DFT results

According to PBEsol, CuAlSiTe4 (I-4) has a directional harmonic mean hole mass ⟨1/m$_h$*⟩⁻¹ of 0.269 mₑ, a VRH shear modulus G of 20.34 GPa, a Young's modulus (Voigt–Reuss–Hill average) of 51.37 GPa, an elastic stiffness constant C$_{11}$ of 54.99 GPa and an elastic stiffness constant C$_{12}$ of 18.73 GPa. According to PBEsol, As1 Ir2 S2 Sb1 (#4) (shear strain of +4.5% between the [100] and [010] directions) (remark: doubtful) has a directional harmonic mean hole mass ⟨1/m$_h$*⟩⁻¹ of 0.474 mₑ. At the LDA+U level, uranium lanthanum oxide (ULa$_2$O$_6$) (#164) shows a directional harmonic mean hole mass ⟨1/m$_h$*⟩⁻¹ of 2.264 mₑ. According to r²SCAN, ordered BaCl$_{1.5}$Br$_{0.5}$ (#164) has a directional harmonic mean hole mass ⟨1/m$_h$*⟩⁻¹ of 1.056 mₑ. According to PBEsol, manganese technetium fluoride (MnTcF$_6$) (#225) (ferromagnetic configuration) (remark: doubtful) has a directional harmonic mean hole mass ⟨1/m$_h$*⟩⁻¹ of 1.120 mₑ. According to LDA, Ag1 Hg1 I1 S1 (#51) has a directional harmonic mean hole mass ⟨1/m$_h$*⟩⁻¹ of 1.200 mₑ. According to rVV10, C$_7$H$_5$Br$_2$NO$_2$ (#2) (uniaxial [010] strain of +2%, laterally clamped) has a directional harmonic mean hole mass ⟨1/m$_h$*⟩⁻¹ of 2.942 mₑ, an E$_{strain}$ of 0.544 meV per atom and a tension-positive uniaxial stress of 0.677 GPa. According to HLE16, lutetium niobium oxide (Lu$_3$NbO$_7$) (#63) has a directional harmonic mean hole mass ⟨1/m$_h$*⟩⁻¹ of 2.544 mₑ.